Simulation summary

Zr3Al3C5 (#194) by r2SCAN -> formation energy -0.69 eV atom⁻¹
DyP (#225) by PBEsol (remark: 4f moments left out) -> net magnetic moment μ 0.00 Bohr magnetons per atom